Calculated properties

Task: estimate the HSE06 hybrid DFT result for the Sn$_{4}$CuAu$_{2}$ (110) surface (C2/m, #12) (3.9 Å thick layer).
Answer: work function 4.35 eV

Task: estimate the HSE06 hybrid DFT result for Cu$_{2}$Sr$_{3}$Ge$_{3}$ (Cmcm, #63).
Answer: density of states within about 0.4 eV of the Fermi level 0.397 states/eV per atom